DFT results

rhombohedral silver antimony ditelluride (AgSbTe₂) [R3̄m], (112̄0) face, 8.7 Å film by r2SCAN → VBM depth below vacuum 4.39 eV
monoclinic yttrium orthoniobate (YNbO₄) [P2₁], (1 0 0) face, 5.1 Å film by PBEsol → VBM depth below vacuum 6.78 eV
rhombohedral Al₂PAs [R3m], (112̄0) face, 13.8 Å film by PBE+D3 → VBM depth below vacuum 5.41 eV
rhombohedral MgZnO₂ [R3̄m], (112̄0) face, 9.0 Å film by PBE → VBM depth below vacuum 4.81 eV
hexagonal KSn₂AsBr₂ [P6̄m2], (112̄0) face, 8.3 Å film by BLYP → VBM depth below vacuum 3.84 eV
monoclinic Hf₂N₂O [C2/c], (0 0 1) face, 9.6 Å film by r2SCAN → VBM depth below vacuum 2.67 eV
orthorhombic SnSiO₄ [Cmmm], (0 1 0) face, 9.8 Å film by PBE → VBM depth below vacuum 6.98 eV
rhombohedral GeSb₂Se₄ [R3m], free-standing 2D crystal, 1 layer by r2SCAN (remark: doubtful) → VBM depth below vacuum 5.81 eV
cubic zirconium oxide sulfide (ZrOS) [P2₁3], (0 0 1) face, 5.7 Å film by LDA → VBM depth below vacuum 5.69 eV
Zn2SSe [R3m], (11-20) surface, 7.8 Å film by PBEsol → VBM depth below vacuum 5.86 eV
trigonal Si₃GeSn₂ [P3m1], (112̄0) face, 8.3 Å film, hydrogen-capped by PBE → VBM depth below vacuum 4.61 eV
orthorhombic calcium dichloride [Pnnm], (0 0 1) face, 8.2 Å film by r2SCAN → VBM depth below vacuum 7.47 eV